Calculated properties

monoclinic Pb₇S₆Se (C2/m), neutral sulfur self-interstitial (Sᵢ), 28-atom host supercell, chemical potentials taken from the elemental phases by LAK (remark: doubtful: it includes the strain energy of another functional's geometry) -> formation energy 1.65 eV
tetragonal indium gallium aluminum arsenide In₂GaAlAs₄ (P4̄2m), neutral gallium self-interstitial (Gaᵢ), 32-atom host supercell, chemical potentials taken from the elemental phases by DFT (PBE) -> formation energy 2.32 eV
orthorhombic intermetallic Ti₃TaAl₈ (Imm2), neutral aluminum vacancy (VAl) (site 4 of 8), 24-atom host supercell, chemical potentials taken from the elemental phases by MACE-MPA-0 (machine-learned potential) -> formation energy 2.33 eV
antifluorite Rh₂P, neutral rhodium vacancy (VRh), Rh-rich limit, 24-atom supercell by DFT (PBEsol) -> formation energy 1.80 eV
trigonal ordered Mg₀.₂₅Zn₀.₇₅O (P3m1), neutral antisite zinc on the magnesium sublattice (ZnMg), 32-atom host supercell, chemical potentials taken from the elemental phases by DFT (PBE) -> formation energy 2.38 eV
HInO2 (Pmn21), neutral In vacancy, 32-atom cell, from the pure elements by DFT (PBE) -> formation energy 8.89 eV
orthorhombic titanium vanadium cobalt silicide TiVCo₂Si₂ (Pmn2₁), neutral antisite silicon on the cobalt sublattice (Si_Co) (site 2 of 2), 24-atom host supercell, chemical potentials taken from the elemental phases by DFT (PBEsol) (remark: doubtful: it includes the strain energy of another functional's geometry) -> formation energy 0.60 eV
rhombohedral ordered InP₀.₅As₀.₅ (R3m), neutral arsenic vacancy (VAs) (site 2 of 2), 32-atom host supercell, chemical potentials taken from the elemental phases by r2SCAN meta-GGA -> formation energy 2.79 eV
tetragonal intermetallic Fe₁₂Pt₃Pd (I4/mmm), neutral platinum vacancy (VPt) (site 2 of 2), 32-atom host supercell, chemical potentials taken from the elemental phases by DFT (PBEsol) -> formation energy 3.13 eV
Ga4Al3Sb7 (R3m), neutral Ga-on-Sb antisite (site 7 of 7), 42-atom cell, from the pure elements by r2SCAN+rVV10 (remark: doubtful: it includes the strain energy of another functional's geometry) -> formation energy 1.92 eV
rhombohedral cadmium aluminum chromium sulfide Cd₂Al₃CrS₈ (R3̄m), neutral sulfur vacancy (VS) (next to 3 Al and 1 Cd), 28-atom host supercell, chemical potentials taken from the elemental phases by r2SCAN+rVV10 (remark: doubtful: it includes the strain energy of another functional's geometry) -> formation energy 3.55 eV
tetragonal AlPS₄ (I4̄), neutral sulfur vacancy (VS), 30-atom host supercell, chemical potentials taken from the elemental phases by DFT (PBEsol) -> formation energy 1.64 eV
RbMg4ScAs4 (P2/m), neutral Mg vacancy (7-fold site), 30-atom cell, from the pure elements by DFT (PBE) (remark: doubtful: it includes the strain energy of another functional's geometry) -> formation energy 2.71 eV
rhombohedral ordered Ga₀.₅Al₀.₅N (R3m), neutral nitrogen vacancy (VN) (next to 3 Al and 1 Ga), 28-atom host supercell, chemical potentials taken from the elemental phases by PET-OMat-S (machine-learned potential) -> formation energy 4.06 eV
monoclinic yttrium niobium oxide YNbO₄ (P2₁), neutral antisite niobium on the yttrium sublattice (NbY), 24-atom host supercell, chemical potentials taken from the elemental phases by DFT (PBE) -> formation energy 3.97 eV
B1 MgO, neutral lithium in an interstitial position (Liᵢ), Mg-rich limit, 54-atom supercell by PBE+D3 (remark: doubtful: it includes the strain energy of another functional's geometry) -> formation energy 4.26 eV